{"compound": "Li₄CdIn₃", "space_group": "Im3̄m", "method": "r2SCAN+rVV10", "ΔHf [eV/atom]": -0.32}